Mn2N3 [P-3m1, trigonal]; r2SCAN; E_form 0.04 eV/atom